DFT (PBEsol) run on Li6Ce2Bi3As (Cm) finished: As–neighbour distance averaged over the 10 closest atoms = 2.969 Å, Bi–neighbour distance averaged over the 10 closest atoms = 3.037 Å